Computed values

Calculations on SrY2SnO6 in R32, rhombohedral with GGA-PBE yield an average electron effective mass of 0.43 m₀.